glassy (Al₂O₃)₀.₃₇₆(HfO₂)₀.₄₉₆(Y₂O₃)₀.₁₂₈
functional: r2SCAN+rVV10
remark: a learned potential made the glass
amorphous limit of thermal conductivity (Cahill–Pohl) at 300 K: 1.1 W/m-K
Cahill–Pohl κ_min in the high-temperature limit: 1.3 W/m-K
longitudinal sound velocity v_l: 5.71 km/s
shear-wave velocity V_S: 3.04 km/s

amorphous Si94Ge6 oxide
functional: r2SCAN+rVV10
remark: a learned potential made the glass; the cells have voids
amorphous limit of thermal conductivity (Cahill–Pohl) at 300 K: 1.0 W/m-K
Cahill–Pohl κ_min in the high-temperature limit: 1.2 W/m-K
longitudinal sound velocity v_l: 5.79 km/s
shear-wave velocity V_S: 3.47 km/s

glassy (Ta₂O₅)₀.₄₉₁(Nb₂O₅)₀.₃₂₇(SiO₂)₀.₁₈₂
functional: r2SCAN+rVV10
remark: a learned potential made the glass
amorphous limit of thermal conductivity (Cahill–Pohl) at 300 K: 0.78 W/m-K
Cahill–Pohl κ_min in the high-temperature limit: 0.83 W/m-K
longitudinal sound velocity v_l: 4.14 km/s
shear-wave velocity V_S: 2.38 km/s

glassy Si₀.₈₇Al₀.₁₃O₀.₅₇₈N₀.₉₀₄
functional: r2SCAN+rVV10
remark: a learned potential made the glass
amorphous limit of thermal conductivity (Cahill–Pohl) at 300 K: 1.5 W/m-K
Cahill–Pohl κ_min in the high-temperature limit: 2.1 W/m-K
longitudinal sound velocity v_l: 8.92 km/s
shear-wave velocity V_S: 5.14 km/s

glassy 63.4SiO₂·36.6SrO
functional: r2SCAN+rVV10
remark: a learned potential made the glass
amorphous limit of thermal conductivity (Cahill–Pohl) at 300 K: 0.86 W/m-K
Cahill–Pohl κ_min in the high-temperature limit: 0.95 W/m-K
longitudinal sound velocity v_l: 4.82 km/s
shear-wave velocity V_S: 2.70 km/s

glassy C₃₅H₃₄Si₃₁ (mass density 1.958 g cm⁻³)
functional: r2SCAN+rVV10
remark: a learned potential made the glass
amorphous limit of thermal conductivity (Cahill–Pohl) at 300 K: 1.5 W/m-K
Cahill–Pohl κ_min in the high-temperature limit: 2.0 W/m-K
longitudinal sound velocity v_l: 8.00 km/s
shear-wave velocity V_S: 5.04 km/s

glassy Si₀.₅₃Mg₀.₄₇O₀.₇₁₈N₀.₅₄₁
functional: r2SCAN+rVV10
remark: a learned potential made the glass
amorphous limit of thermal conductivity (Cahill–Pohl) at 300 K: 1.4 W/m-K
Cahill–Pohl κ_min in the high-temperature limit: 1.8 W/m-K
longitudinal sound velocity v_l: 7.86 km/s
shear-wave velocity V_S: 4.41 km/s

amorphous Ge30As6Te64
functional: r2SCAN+rVV10
remark: a learned potential made the glass; its conductivities tend to be high
amorphous limit of thermal conductivity (Cahill–Pohl) at 300 K: 0.25 W/m-K
Cahill–Pohl κ_min in the high-temperature limit: 0.25 W/m-K
longitudinal sound velocity v_l: 2.25 km/s
shear-wave velocity V_S: 1.22 km/s

amorphous Zr85Hf15 oxide
functional: r2SCAN+rVV10
remark: a learned potential made the glass
amorphous limit of thermal conductivity (Cahill–Pohl) at 300 K: 1.1 W/m-K
Cahill–Pohl κ_min in the high-temperature limit: 1.2 W/m-K
longitudinal sound velocity v_l: 5.85 km/s
shear-wave velocity V_S: 3.05 km/s

glassy C₈₀B₁₅Si₅ (mass density 2.995 g cm⁻³)
functional: r2SCAN+rVV10
remark: a learned potential made the glass
amorphous limit of thermal conductivity (Cahill–Pohl) at 300 K: 1.9 W/m-K
Cahill–Pohl κ_min in the high-temperature limit: 4.8 W/m-K
longitudinal sound velocity v_l: 14.1 km/s
shear-wave velocity V_S: 8.61 km/s

amorphous Ge14Se50Te36
functional: r2SCAN+rVV10
remark: a learned potential made the glass; its conductivities tend to be high
amorphous limit of thermal conductivity (Cahill–Pohl) at 300 K: 0.23 W/m-K
Cahill–Pohl κ_min in the high-temperature limit: 0.23 W/m-K
longitudinal sound velocity v_l: 2.05 km/s
shear-wave velocity V_S: 1.12 km/s

glassy (Al₂O₃)₀.₃₄₂(SiO₂)₀.₃₈₉(CaO)₀.₂₆₈
functional: r2SCAN+rVV10
remark: a learned potential made the glass
amorphous limit of thermal conductivity (Cahill–Pohl) at 300 K: 1.2 W/m-K
Cahill–Pohl κ_min in the high-temperature limit: 1.4 W/m-K
longitudinal sound velocity v_l: 6.53 km/s
shear-wave velocity V_S: 3.58 km/s

glassy Ge₂₅Te₄₀Se₃₅ (at.%)
functional: r2SCAN+rVV10
remark: a learned potential made the glass; its conductivities tend to be high
amorphous limit of thermal conductivity (Cahill–Pohl) at 300 K: 0.24 W/m-K
Cahill–Pohl κ_min in the high-temperature limit: 0.24 W/m-K
longitudinal sound velocity v_l: 2.14 km/s
shear-wave velocity V_S: 1.18 km/s

glassy (SiO₂)₀.₆₂₉(La₂O₃)₀.₁₄₃(TiO₂)₀.₂₂₉
functional: r2SCAN+rVV10
remark: a learned potential made the glass
amorphous limit of thermal conductivity (Cahill–Pohl) at 300 K: 0.91 W/m-K
Cahill–Pohl κ_min in the high-temperature limit: 1.0 W/m-K
longitudinal sound velocity v_l: 4.97 km/s
shear-wave velocity V_S: 2.77 km/s

glassy C₈₀Si₂₀ (mass density 3.101 g cm⁻³)
functional: r2SCAN+rVV10
remark: a learned potential made the glass; the glass is under strong stress
amorphous limit of thermal conductivity (Cahill–Pohl) at 300 K: 1.8 W/m-K
Cahill–Pohl κ_min in the high-temperature limit: 3.8 W/m-K
longitudinal sound velocity v_l: 12.7 km/s
shear-wave velocity V_S: 7.48 km/s

glassy Hf₀.₇Sc₀.₃O₀.₇₄N₀.₇₄
functional: r2SCAN+rVV10
remark: a learned potential made the glass
amorphous limit of thermal conductivity (Cahill–Pohl) at 300 K: 0.93 W/m-K
Cahill–Pohl κ_min in the high-temperature limit: 1.0 W/m-K
longitudinal sound velocity v_l: 5.01 km/s
shear-wave velocity V_S: 2.63 km/s

glassy (Al₂O₃)₀.₅(Y₂O₃)₀.₅
functional: r2SCAN+rVV10
remark: a learned potential made the glass
amorphous limit of thermal conductivity (Cahill–Pohl) at 300 K: 1.1 W/m-K
Cahill–Pohl κ_min in the high-temperature limit: 1.3 W/m-K
longitudinal sound velocity v_l: 6.15 km/s
shear-wave velocity V_S: 3.27 km/s

glassy Zr₀.₄₅Hf₀.₃₄Y₀.₂₁O₁.₆₇₆N₀.₁₄₆
functional: r2SCAN+rVV10
remark: a learned potential made the glass
amorphous limit of thermal conductivity (Cahill–Pohl) at 300 K: 0.97 W/m-K
Cahill–Pohl κ_min in the high-temperature limit: 1.1 W/m-K
longitudinal sound velocity v_l: 5.39 km/s
shear-wave velocity V_S: 2.72 km/s

glassy Ag₁₁Sb₃₃Te₁₇S₃₉ (at.%)
functional: r2SCAN+rVV10
remark: a learned potential made the glass; its conductivities tend to be high
amorphous limit of thermal conductivity (Cahill–Pohl) at 300 K: 0.30 W/m-K
Cahill–Pohl κ_min in the high-temperature limit: 0.31 W/m-K
longitudinal sound velocity v_l: 2.51 km/s
shear-wave velocity V_S: 1.31 km/s

glassy (SiO₂)₀.₈₃(K₂O)₀.₁₇
functional: r2SCAN+rVV10
remark: a learned potential made the glass
amorphous limit of thermal conductivity (Cahill–Pohl) at 300 K: 0.79 W/m-K
Cahill–Pohl κ_min in the high-temperature limit: 0.86 W/m-K
longitudinal sound velocity v_l: 4.51 km/s
shear-wave velocity V_S: 2.69 km/s

glassy (HfO₂)₀.₇₄₂(Al₂O₃)₀.₁₅₁(Ta₂O₅)₀.₁₀₇
functional: r2SCAN+rVV10
remark: a learned potential made the glass
amorphous limit of thermal conductivity (Cahill–Pohl) at 300 K: 0.97 W/m-K
Cahill–Pohl κ_min in the high-temperature limit: 1.1 W/m-K
longitudinal sound velocity v_l: 5.03 km/s
shear-wave velocity V_S: 2.62 km/s

amorphous As40Se43Te17
functional: r2SCAN+rVV10
remark: a learned potential made the glass; its conductivities tend to be high
amorphous limit of thermal conductivity (Cahill–Pohl) at 300 K: 0.25 W/m-K
Cahill–Pohl κ_min in the high-temperature limit: 0.25 W/m-K
longitudinal sound velocity v_l: 2.15 km/s
shear-wave velocity V_S: 1.14 km/s

glassy (La₂O₃)₀.₅₀₅(Al₂O₃)₀.₂₉₇(ZrO₂)₀.₁₉₈
functional: r2SCAN+rVV10
remark: a learned potential made the glass
amorphous limit of thermal conductivity (Cahill–Pohl) at 300 K: 0.84 W/m-K
Cahill–Pohl κ_min in the high-temperature limit: 0.92 W/m-K
longitudinal sound velocity v_l: 4.91 km/s
shear-wave velocity V_S: 2.55 km/s

glassy (Ta₂O₅)₀.₅₈₇(TiO₂)₀.₄₁₃
functional: r2SCAN+rVV10
remark: a learned potential made the glass
amorphous limit of thermal conductivity (Cahill–Pohl) at 300 K: 0.83 W/m-K
Cahill–Pohl κ_min in the high-temperature limit: 0.90 W/m-K
longitudinal sound velocity v_l: 4.36 km/s
shear-wave velocity V_S: 2.34 km/s